Computed values

1. H4 K4 Ni1 Pt1 (space group P4/mmm, #123), uniaxial strain ∥ [110]: -3%: B3LYP computed minimum direct band gap 1.468 eV